Simulation summary

Task: estimate the r²SCAN result for Hg₂MgSSe₂ in P3̄m1 (on the lattice of Cd2MgSSe2).
Answer: density of states within about 0.2 eV of the Fermi level 0.339 states/eV per atom

Q: What does r²SCAN give for PdV₅ in C2/m?
A: The density of states within about 0.2 eV of the Fermi level is 0.848 states/eV per atom.

Q: What does PBEsol give for BaNiPb₂ in Cmcm (+0.5% uniaxial strain along [100])?
A: The density of states within about 0.2 eV of the Fermi level is 0.684 states/eV per atom, the energy relative to the unstrained cell is 0.120 meV/atom and the uniaxial stress, positive in tension is 0.271 GPa.

Task: estimate the PBEsol result for GaIn₄P₂Sb₃ in C2.
Answer: density of states within about 0.2 eV of the Fermi level 0.412 states/eV per atom

Q: What does BLYP give for AlN₂Zr₇ in Fm3̄m?
A: The density of states within about 0.2 eV of the Fermi level is 0.933 states/eV per atom.

Task: estimate the PBEsol result for Al₃Zn₇ in C2/m.
Answer: density of states within about 0.2 eV of the Fermi level 0.299 states/eV per atom

Q: What does PBEsol give for BaTeSe2 in P4mm (remark: doubtful: the k-mesh, or the interpolation on it, may be too coarse)?
A: The density of states within about 0.2 eV of the Fermi level is 0.025 states/eV per atom.

Q: What does MN12-L give for Al₈W in I4/mmm (-1% biaxial strain in the (001) plane)?
A: The density of states within about 0.2 eV of the Fermi level is 0.479 states/eV per atom.

Q: What does r²SCAN-L give for CoFePdPt in Pmmm?
A: The density of states within about 0.2 eV of the Fermi level is 0.506 states/eV per atom, the mean Fermi velocity is 4.411 10⁵ m/s, the spin polarisation near the Fermi level is -38.62 % and the largest spin moment on one atom is 3.064 μB.

Task: estimate the HSE06 result for Li7Cu in Cmmm (+1.5% shear strain between [010] and [100]) (remark: doubtful: it relaxed to a cell whose proportions differ from the given one's by over 8%).
Answer: density of states within about 0.2 eV of the Fermi level 0.364 states/eV per atom, energy relative to the unstrained cell 0.250 meV/atom and shear stress 0.238 GPa

Q: What does r²SCAN give for AuIn₂Ti₃ in P4/mmm?
A: The density of states within about 0.2 eV of the Fermi level is 0.857 states/eV per atom.

Q: What does LDA give for GaLiNiPt in F4̄3m?
A: The density of states within about 0.2 eV of the Fermi level is 0.427 states/eV per atom and the mean Fermi velocity is 5.505 10⁵ m/s.